1. P4mm BaTiO<sub>3</sub>(001) slab between two RuO<sub>2</sub>-terminated SrRuO<sub>3</sub>(001) electrodes held at the same potential, 17 cation planes thick, ending in BaO, cubic perovskite SrRuO3 strained to fit the film, abrupt single-domain model, with La in place of all the outermost cations at its top interface, polarized away from the top interface: r2SCAN+rVV10 (remark: not checked against measurements; sensitive to spin; a band edge is near the Fermi level in r2SCAN+rVV10, so carriers may spill into the film) electric displacement field in the film's middle 31.3 μC/cm²